{"formula": "ScVSi", "sg": "P-62m", "xc": "r2SCAN", "formation energy [eV/atom]": -0.58}
{"formula": "iron(III) oxyfluoride (FeOF)", "sg": "P21/c", "case": "transition: Néel", "xc": "r2SCAN+U fit to orders", "Néel temperature in the mean-field approximation from a fit to the energies of magnetic configurations [K]": 990, "θCW (fit to energies of magnetic configurations) [K]": -1118, "width of the magnon spectrum from mapping the energies of magnetic orders onto a spin model [meV]": 105, "magnon velocity from energy mapping [km/s]": 31.9}
{"formula": "As2Cr2Eu", "sg": "I4/mmm", "xc": "r2SCAN", "formation energy [eV/atom]": -0.72}
{"formula": "PaRbSe3", "sg": "P63/mmc", "xc": "r2SCAN+rVV10", "formation energy [eV/atom]": -1.53}
{"formula": "AuBr6Cs2Fe", "sg": "I4/mmm", "xc": "r2SCAN+rVV10", "volumetric mass density [g/cm³]": 5.35, "ΔE vs. competing phases [meV atom⁻¹]": 75, "E_coh [eV/atom]": 3.05}
{"formula": "LuO6PaSr2", "sg": "P21/c", "xc": "HSE06", "calculated Eg [eV]": 5.20}
{"formula": "CsI6Ta", "sg": "R-3", "xc": "rev-vdW-DF2", "total magnetic moment per atom [μ_B/atom]": 0.00}
{"formula": "Cs2InNbSe4", "sg": "I-42m", "xc": "r2SCAN+rVV10", "average volume per atom [Å³/atom]": 35.1}
{"formula": "EuLiO2", "sg": "Pnma", "xc": "r2SCAN", "total magnetic moment per atom [μ_B/atom]": 1.50}
{"formula": "strontium cobaltate (SrCoO3)", "sg": "I4/mmm", "xc": "r2SCAN+U", "formation energy [eV/atom]": -1.88}
{"formula": "Ba2YPaO6", "sg": "Fm-3m", "xc": "HSE06", "calculated Eg [eV]": 5.55}
{"formula": "WPt", "sg": "P4/mmm", "xc": "PBE", "formation energy [eV/atom]": -0.17}
{"formula": "cubic europium(II) titanate", "measured": "density = 6.952 g/cm³ (perovskite type, X-ray cell volume)", "xc": "PBE", "volumetric mass density [g/cm³]": 6.80, "E_coh [eV/atom]": 6.45, "DOS at EF [per eV per atom]": 0.54}
{"formula": "BLiNi3", "sg": "Pm-3m", "xc": "r2SCAN", "total magnetic moment per atom [μ_B/atom]": 0.00}
{"formula": "C4HfNTa4", "sg": "I4/m", "xc": "r2SCAN", "volumetric mass density [g/cm³]": 14.22, "ΔE vs. competing phases [meV atom⁻¹]": 27, "E_coh [eV/atom]": 8.25, "DOS at EF [per eV per atom]": 0.31}
{"formula": "LaO6Sc2Y", "sg": "Pmc21", "xc": "PBE", "formation energy [eV/atom]": -3.51}
{"formula": "CoMnS2", "sg": "P-4m2", "xc": "r2SCAN+rVV10", "average volume per atom [Å³/atom]": 19.3}
{"formula": "Co6PdPt", "sg": "P63/mmc", "xc": "r2SCAN", "volumetric mass density [g/cm³]": 11.33, "ΔE vs. competing phases [meV atom⁻¹]": 29, "E_coh [eV/atom]": 4.80, "DOS at EF [per eV per atom]": 0.60}
{"formula": "BaBiS2Te", "sg": "C2", "xc": "r2SCAN+rVV10", "volumetric mass density [g/cm³]": 5.86, "E_coh [eV/atom]": 3.83, "DOS at EF [per eV per atom]": 0.093}
{"formula": "Br6FeNb", "sg": "P-31m", "case": "double counting: fixed, kelvin: 600", "xc": "PBEsol+DMFT at 600 K with a fixed double counting, paramagnetic", "DMFT bandgap Eg in the PM phase [eV]": 0.0, "maximum persistent local magnetic moment along one axis in the paramagnetic state (DMFT) [μ_B]": 3.5, "largest DMFT instantaneous on-site magnetic moment (z component) [μ_B]": 3.57}
{"formula": "GdLiPd2S4", "sg": "P42/mmc", "xc": "r2SCAN", "largest local moment [μ_B]": 6.98, "volume magnetization μ0M [T]": 0.00, "energy of the lowest non-ferromagnetic order relative to the ferromagnetic state [meV per magnetic atom]": -2}
{"formula": "Hf9TiOs3Si", "sg": "P63/mmc", "xc": "r2SCAN", "average volume per atom [Å³/atom]": 19.3}
{"formula": "CdSnTe4Tl2", "sg": "I-42m", "xc": "PBEsol", "total magnetic moment per atom [μ_B/atom]": 0.00}
{"formula": "AsF8Ta", "sg": "P21/m", "xc": "r2SCAN+D4", "total magnetic moment per atom [μ_B/atom]": 0.00}
{"formula": "Ce2O5Th", "sg": "R-3m", "xc": "r2SCAN", "volumetric mass density [g/cm³]": 8.01, "ΔE vs. competing phases [meV atom⁻¹]": 23, "E_coh [eV/atom]": 7.35}
{"formula": "AlNiTi", "sg": "P4122", "xc": "r2SCAN", "average volume per atom [Å³/atom]": 13.8}
{"formula": "YPd2Si", "sg": "Pnma", "xc": "r2SCAN", "compression modulus [GPa]": 136}
{"formula": "AgNiAsO4", "sg": "R-3", "xc": "r2SCAN", "largest local moment [μ_B]": 1.65, "volume magnetization μ0M [T]": 0.00, "energy of the lowest non-ferromagnetic order relative to the ferromagnetic state [meV per magnetic atom]": -6}
{"formula": "Cu4MnSb2", "sg": "R-3m", "xc": "r2SCAN+rVV10", "total magnetic moment per atom [μ_B/atom]": 0.61}
{"formula": "elpasolite F6InK2Na", "xc": "r2SCAN", "compression modulus [GPa]": 46}
{"formula": "AlF6MgRb", "sg": "F-43m", "xc": "r2SCAN0", "total magnetic moment per atom [μ_B/atom]": 0.00}
{"formula": "MgMn2Zn", "sg": "F-43m", "xc": "r2SCAN", "calculated Eg [eV]": 0.00}